Task: estimate the PBEsol ΔSCF on r2SCAN+rVV10 geometries result for a C atom (bonded to 2 H, C and Al, and to Ti of the surface) of intact adsorbed AlEt3 on bare C54-TiSi2(001) (coverage 0.64 per nm²) (remark: its lab check passed, but had no case like this; the thin slab distorts; the surface is metastable, as it has a lower form).
Answer: C 1s BE (vs. EF, one-point calibration to experiment) 284.13 eV

Q: What does r2SCAN ΔSCF on r2SCAN+rVV10 geometries give for a C atom (in C4H12NOSi; bonded to 2 H, N and C; one of 2 alike) of the adsorbed product of the step O-SiH2(NEt2)* + N2O → O-SiH(NEt2)(OH)* + N2 (earlier: SiH2(NEt2)2 binds at O-H and loses NEt2 as HNEt2) on α-cristobalite SiO2(101) with 4.9 single silanols per nm² (coverage 0.61 per nm²) (remark: its lab check passed, but had no case like this; the product may have lower forms)?
A: The C 1s XPS peak position on a binding-energy scale zeroed at the adsorbate-free surface's vacuum level and calibrated with one measured line is 290.97 eV.